Calculated properties

* In2Ga3AlP6 (P-4m2): DFT-HSE06 (remark: doubtful: it includes the strain energy of another functional's geometry) formation energy from the elements -0.5 eV/atom
* SnSi2Ge2 (Cm), under 1.5 GPa pressure: DFT-PBEsol calculated minimum direct band gap 0.411 eV
* AgSnGaF6 (P3), +3% biaxial strain parallel to (0001): DFT-PBEsol calculated electronic band gap 3.3 eV
* Cd5STe3Se (P1): DFT-r2SCAN m_h* (harmonic average over directions) 0.251 mₑ, ω_max(Γ) of the simulation cell 254.9 1/cm, enthalpy of mixing ΔH_mix from the I-4 end members Cd5STe4 and Cd5SSe4 4.493 meV per atom